Computed values

At the DFT-PBEsol level, Cl substituting for Te (site 2 of 2) in Cd3Zn3S4Te2 (space group P3m1) (1 in 8) shows a substitution energy of 0.16 eV.
At the r2SCAN+D3(BJ) level, LiTiSi2O6 (space group C2/c) shows a volume of 10.4 Å³ per atom.
According to DFT (r2SCAN), the (1 0 0) surface of LaTl5Te4 (space group C2/m) (slab thickness = 9.9 Å) has a surface energy of 0.11 J/m².
At the hybrid DFT (HSE06) level, Ti substituting for Sn in SrSnO3 (space group Imma) (1 in 8) shows a computed widest gap near the Fermi level of 4.047 eV and a computed gap between filled and empty levels of 4.047 eV. When undoped SrSnO3 (Pnma) is measured, the band gap is 4.16 eV.
According to DFT-PBEsol, Mg2Ga (space group P-62c) (remark: doubtful) has a density of states within about 0.4 eV of the Fermi level of 0.333 states/eV per atom.
According to mBEEF, the (11-20) surface of YAgSe2 (space group P-3m1) (slab thickness = 12.1 Å) has a computed band gap of 1.95 eV.
According to hybrid DFT (HSE06), Co(Cu) in Pt3Cu2Al10 (space group I4/mmm) (substituted fraction x = 1/4) has a substitution energy of 0.18 eV.
At the DFT (r2SCAN) level, Sc5CN4 (space group I4/m) shows a formation energy of -1.79 eV per atom.
At the DFT-PBEsol level, CaFeTaO5 (space group C2/c) shows an onset of strong absorption (10 per μm) of 2.462 eV, a reflectance at 589 nm of 21.45 %, a refractive index at 589 nm of 2.706, an extinction coefficient at 589 nm of 0.216, a refractive index at 193 nm of 1.706 and an extinction coefficient at 193 nm of 1.251.
According to r2SCAN+D3(BJ), P(Si) in ordered Ge0.9Si0.1 (space group I-4) (substituted fraction x = 1/4) (remark: doubtful: it includes the strain energy of another functional's geometry) has a substitution energy of 0.43 eV.
At the DFT-PBEsol level, the (11-20) surface of FeCoNi3 (space group R3m) (7.4 Å film) shows a work function of 4.45 eV.
At the LAK level, the (11-20) surface of Al2NP (space group R3m) (5.2 Å film) shows an ionization potential of 5.46 eV.
At the DFT (r2SCAN) level, RbTmO2 (space group R-3m) (remark: doubtful: the run may have ended in a false, metastable or unconverged electronic or spin state) shows a computed band gap of 0.00 eV.
At the DFT (r2SCAN) level, a neutral Li vacancy in LiPd2 (space group Fd-3m) (24-atom cell) shows a mean outward shift of the defect site's first shell of neighbours of -0.030 Å and a largest shift of a host atom of 0.143 Å.
According to hybrid DFT (HSE06), Ga(Cd) (next to 2 Se and 2 Te) in MgCd2SeTe2 (space group Imm2) (substituted fraction x = 1/10) has a substitution energy of 1.35 eV.
At the DFT (r2SCAN) level, neutral V(As) (site 1 of 4) in Al3As2Sb (space group Pm) (48-atom simulation cell, with respect to the elemental phases) shows a formation energy of 4.18 eV.